A Cd vacancy defect in AlCdSbTe in R3m, #160 was studied in r²SCAN+rVV10 with HSE06 band edges (remark: further charges may be stable), where its transition level above valence band (-1/-2) equals 0.80 eV and its transition level below conduction band (-1/-2) equals 0.98 eV.

Within DD-RSH-CAM, Li on Ca's site in Ca2(Se2O5)(SeO3) in P-1 (site 2i at 0.21 0.34 0.04) is found to have a transition level above valence band (+1/-1) of 1.95 eV and a transition level below conduction band (+1/-1) of 4.75 eV.

As on the S site in hafnium trisulphide in Cmcm, #63 (8g site at (0.2, 0.91, 0.25)) was studied in DD-RSH-CAM, where its transition level above valence band (0/-1) equals 1.43 eV and its transition level below conduction band (0/-1) equals 0.67 eV.

Within r²SCAN with HSE06 band edges, N on the O site in barium magnesium tantalum oxide in P3̄m1, #164 (atomic position 3e: 0.5, 0, 0) is found to have a transition level above valence band (0/-1) of 1.87 eV and a transition level below conduction band (0/-1) of 2.99 eV.

Within HSE06 hybrid DFT, an Al vacancy defect in AlIn₂N₃ in Cmc2₁, #36 (remark: further charges may be stable) is found to have a transition level above valence band (+3/+2) of 1.04 eV, a transition level below conduction band (+3/+2) of 1.02 eV, a transition level above valence band (+2/+1) of 1.52 eV, a transition level below conduction band (+2/+1) of 0.54 eV, a transition level above valence band (+1/0) of 2.04 eV and a transition level below conduction band (+1/0) of 0.02 eV.

F on the S site in VCu₂RbS₄ in Ama2, #40 (Wyck. 4b, frac. coords. 0.25 0.3 0.51) was studied in HSE06 hybrid DFT (remark: further charges may be stable), where its transition level above valence band (+1/0) equals 0.51 eV and its transition level below conduction band (+1/0) equals 1.64 eV.

F on the O site in La₃BO₃N₂ in Pnma, #62 (direct coordinates 0.47 0.25 0.11, Wyckoff symbol 4c) was studied in HSE06 hybrid DFT, where its transition level above valence band (+1/0) equals 2.13 eV and its transition level below conduction band (+1/0) equals 0.01 eV.

Within HSE06 hybrid DFT, interstitial O in cubic SrTiO3 in Pm-3m (remark: further charges may be stable; The perfect crystal gains by a distortion that a defect or a carrier set off in another calculation, so it is probably unstable at 0 K, and these numbers are for the undistorted form) is found to have a transition level above valence band (0/-2) of 2.21 eV and a transition level below conduction band (0/-2) of 1.13 eV.

Within r²SCAN with HSE06 band edges, Cl on the O site in tellurium pentoxide in P2₁, #4 (site 2a: 0.12 0.35 0.49) is found to have a transition level above valence band (+1/-1) of 2.59 eV and a transition level below conduction band (+1/-1) of 0.58 eV.

Within HSE06 hybrid DFT, Cl on the O site in stannic selenite in P2₁/c, #14 (atomic position 4e: 0.08, 0.06, 0.74) is found to have a transition level above valence band (+1/0) of 2.68 eV, a transition level below conduction band (+1/0) of 2.27 eV, a transition level above valence band (0/-1) of 3.64 eV and a transition level below conduction band (0/-1) of 1.31 eV.

Cr on the Bi site in Bi₂SrO₆ in P3̄1m, #162 was studied in HSE06 hybrid DFT, where its transition level above valence band (+1/0) equals 0.93 eV, its transition level below conduction band (+1/0) equals 1.84 eV, its transition level above valence band (0/-1) equals 2.15 eV and its transition level below conduction band (0/-1) equals 0.62 eV.

As on the Si site in LSO (lutetium orthosilicate) was studied in r²SCAN with HSE06 band edges, where its transition level above valence band (+1/-1) equals 4.00 eV, its transition level below conduction band (+1/-1) equals 2.26 eV, its transition level above valence band (-1/-3) equals 5.34 eV and its transition level below conduction band (-1/-3) equals 0.91 eV.

Interstitial Sb in CsSbH2Cl8 in P-1 was studied in r²SCAN+rVV10 with HSE06 band edges (remark: further charges may be stable), where its transition level above valence band (+3/+2) equals 0.59 eV, its transition level below conduction band (+3/+2) equals 2.81 eV, its transition level above valence band (+2/+1) equals 1.27 eV, its transition level below conduction band (+2/+1) equals 2.13 eV, its transition level above valence band (+1/0) equals 1.97 eV and its transition level below conduction band (+1/0) equals 1.43 eV.

W on Hf's site next to a vacancy of Zr in HfZrO4 in Pc (an ordered alloy) was studied in r2SCAN meta-GGA (remark: some electrons of W_Hf–v_Zr(-7) may be the host's own; W_Hf–v_Zr(-7) may not be converged; a level of W_Hf–v_Zr may be missing), where its transition level above valence band (-4/-7) equals 4.55 eV.

F on the S site in antimony(III) sulfide in P1̄, #2 (Wyckoff site 2i, x = 0.06, y = 0.09, z = 0.38) was studied in HSE06 hybrid DFT, where its transition level above valence band (+1/0) equals 1.50 eV, its transition level below conduction band (+1/0) equals 0.94 eV, its transition level above valence band (0/-1) equals 1.65 eV and its transition level below conduction band (0/-1) equals 0.79 eV.

Within HSE06 hybrid DFT, a S self-interstitial in BeZn₄S₅ in I4̄m2, #119 is found to have a transition level above valence band (+2/+1) of 0.54 eV, a transition level below conduction band (+2/+1) of 3.22 eV, a transition level above valence band (+1/0) of 1.15 eV, a transition level below conduction band (+1/0) of 2.61 eV, a transition level above valence band (0/-1) of 3.05 eV and a transition level below conduction band (0/-1) of 0.70 eV.